When Al6SbAs5 [P3m1] is calculated with LDA (remark: doubtful), the direction-averaged optical dielectric constant is 10.05. We ran PBE on AuCo4GaS8 [F-43m] (remark: doubtful) and found that its direction-averaged optical dielectric constant is 21.08 and its mean long-wavelength refractive index is 4.591. We ran PBE on Y2OTe2 [P-6m2] (remark: doubtful) and found that its direction-averaged optical dielectric constant is 9.264 and its mean long-wavelength refractive index is 3.044. We ran PBE on lithium arsenide (Li3As) [P6/mmm] (remark: doubtful) and found that its direction-averaged optical dielectric constant is 5.469 and its mean long-wavelength refractive index is 2.339. Experimentally, Li3As (P63/mmc) has a refractive index of 2.28 (at 589 nm, only one index listed).